r²SCAN predicts that CaNi4Ga (space group Cmmm, #65) has an interband ε2 (3 eV) of 9.8 and an interband ε2 (5 eV) of 5.2.